Simulation summary

Compound, Space group, Theory, Remark, Formation energy [eV per atom]
PbLi8O6, "R-3, #148", r2SCAN meta-GGA, doubtful: it includes the strain energy of another functional's geometry, -1.91